GGA-PBEsol run on W in Im-3m, ordered alloy with V substituting for 1 of 16 W atoms, neutral W15V supercell, space group Pm-3m, uniaxial tension along [100], transverse stresses relaxed finished: true tensile stress (at 15% tensile strain) = 30.4 GPa, true tensile stress (at 17.5% tensile strain) = 30.3 GPa, true tensile stress (at 20% tensile strain) = 27.8 GPa
r2SCAN meta-GGA run on TaAl3 in I4/mmm, D022 structure, in uniaxial strain normal to (001), lateral lattice held finished: true tensile stress (at 1.2% tensile strain) = 3.53 GPa, true tensile stress (at 3% tensile strain) = 8.38 GPa, true tensile stress (at 6% tensile strain) = 15.4 GPa, true tensile stress (at 9% tensile strain) = 21.1 GPa, true tensile stress (at 12% tensile strain) = 25.5 GPa, true tensile stress (at 15% tensile strain) = 28.8 GPa
r2SCAN meta-GGA run on Ti5Si3 in P63/mcm, Mn5Si3-type structure, in tension along [10-10], other stresses relaxed finished: true tensile stress (at 15% tensile strain) = 25.9 GPa, true tensile stress (at 17.5% tensile strain) = 27.8 GPa
r2SCAN meta-GGA run on BaO3Ti in P4mm, tetragonal perovskite, pulled along [111] with every other stress component zero (remark: in r2SCAN the structure is unstable, or nearly so, even before it's strained) finished: true tensile stress (at 1% tensile strain) = 1.15 GPa, true tensile stress (at 1.38% tensile strain) = 2.02 GPa, true tensile stress (at 1.75% tensile strain) = 2.80 GPa, true tensile stress (at 2.5% tensile strain) = 4.28 GPa, true tensile stress (at 5% tensile strain) = 8.35 GPa, true tensile stress (at 7.5% tensile strain) = 11.3 GPa
GGA-PBEsol run on CSi in P63mc, wurtzite, uniaxial tension along [2-1-10], all other stress components relaxed finished: true tensile stress (at 15% tensile strain) = 47.9 GPa, true tensile stress (at 17.5% tensile strain) = 51.7 GPa, true tensile stress (at 20% tensile strain) = 54.5 GPa, true tensile stress (at 22.5% tensile strain) = 56.6 GPa, true tensile stress (at 25% tensile strain) = 57.8 GPa, true tensile stress (at 27.5% tensile strain) = 58.1 GPa
r2SCAN meta-GGA run on NZr in Fm-3m, under uniaxial tension along [110], all other stress components relaxed (remark: past the first instability in r2SCAN) finished: true tensile stress (at 22.5% tensile strain) = 43.6 GPa, true tensile stress (at 25% tensile strain) = 44.1 GPa, true tensile stress (at 27.5% tensile strain) = 44.8 GPa, true tensile stress (at 30% tensile strain) = 45.1 GPa, true tensile stress (at 32.5% tensile strain) = 45.5 GPa, true tensile stress (at 35% tensile strain) = 45.7 GPa
r2SCAN meta-GGA run on Ru in P63/mmc, ordered alloy with W substituting for 1 of 16 Ru atoms, electrically neutral P-6m2 cell of Ru15W, tensile test along [0001], fully relaxed apart from the imposed strain finished: true tensile stress (at 14.1% tensile strain) = 42.0 GPa, true tensile stress (at 14.4% tensile strain) = 41.7 GPa, true tensile stress (at 15% tensile strain) = 41.0 GPa
RPBE run on CNb in Fm-3m, under uniaxial tension along [111], all other stress components relaxed (remark: past the first instability in r2SCAN) finished: true tensile stress (at 12.5% tensile strain) = 46.0 GPa, true tensile stress (at 15% tensile strain) = 53.0 GPa, true tensile stress (at 17.5% tensile strain) = 58.9 GPa, true tensile stress (at 20% tensile strain) = 63.6 GPa, true tensile stress (at 22.5% tensile strain) = 67.0 GPa, true tensile stress (at 25% tensile strain) = 69.5 GPa
RPBE run on MoSi2 in P6222, C40-type, [2-1-10] tensile loading, transverse and shear stresses relaxed (remark: treated as a metal, though r2SCAN gives it a small gap) finished: true tensile stress (at 1% tensile strain) = 3.43 GPa, true tensile stress (at 2.5% tensile strain) = 8.04 GPa, true tensile stress (at 5% tensile strain) = 14.5 GPa, true tensile stress (at 7.5% tensile strain) = 19.7 GPa, true tensile stress (at 10% tensile strain) = 23.5 GPa, true tensile stress (at 12.5% tensile strain) = 26.0 GPa
GGA-PBEsol run on Ga2O3 in R-3c, corundum lattice, stretched along [0001] with full lateral and shear relaxation (remark: past the first instability in r2SCAN) finished: true tensile stress (at 21.9% tensile strain) = 46.0 GPa, true tensile stress (at 22.5% tensile strain) = 44.4 GPa
GGA-PBEsol run on V2AlC in P63/mmc, MAX-phase structure, in tension along [10-10], other stresses relaxed finished: true tensile stress (at 1% tensile strain) = 3.14 GPa, true tensile stress (at 2.5% tensile strain) = 7.58 GPa, true tensile stress (at 5% tensile strain) = 14.2 GPa, true tensile stress (at 7.5% tensile strain) = 19.6 GPa, true tensile stress (at 10% tensile strain) = 24.0 GPa, true tensile stress (at 12.5% tensile strain) = 27.2 GPa
GGA-PBEsol run on TiN in Fm-3m, ordered alloy with Al on 1 of 8 Ti sites, neutral Ti7AlN8 cell of symmetry Fm-3m, in tension along [100], other stresses relaxed finished: true tensile stress (at 1% tensile strain) = 5.44 GPa, true tensile stress (at 2.5% tensile strain) = 12.3 GPa, true tensile stress (at 5% tensile strain) = 21.3 GPa, true tensile stress (at 7.5% tensile strain) = 27.7 GPa, true tensile stress (at 10% tensile strain) = 32.1 GPa, true tensile stress (at 12.5% tensile strain) = 34.1 GPa
RPBE run on Mo3Si in Pm-3n, structure type Cr3Si, tensile axis ∥ [110], other σij = 0 finished: true tensile stress (at 15% tensile strain) = 26.0 GPa, true tensile stress (at 17.5% tensile strain) = 27.1 GPa
RPBE run on Al3Nb in I4/mmm, D0₂₂, ideal tension in [100], relaxed transverse and shear stresses finished: true tensile stress (at 1% tensile strain) = 1.99 GPa, true tensile stress (at 2.5% tensile strain) = 4.90 GPa, true tensile stress (at 5% tensile strain) = 9.48 GPa, true tensile stress (at 7.5% tensile strain) = 13.6 GPa, true tensile stress (at 10% tensile strain) = 17.1 GPa, true tensile stress (at 12.5% tensile strain) = 19.7 GPa
RPBE run on AsIn in F-43m, [111] tensile test at a constant confining pressure of 4 GPa, other stresses relaxed, stress and strain measured from the hydrostatically compressed state finished: true tensile stress (at 15% tensile strain) = 11.1 GPa, true tensile stress (at 17.5% tensile strain) = 11.9 GPa, true tensile stress (at 20% tensile strain) = 12.1 GPa, true tensile stress (at 22.5% tensile strain) = 11.8 GPa
GGA-PBEsol run on Si2N2O in Cmc21, sinoite structure, axes c < b < a, in tension along [010], other stresses relaxed finished: true tensile stress (at 30% tensile strain) = 49.5 GPa, true tensile stress (at 32.5% tensile strain) = 49.3 GPa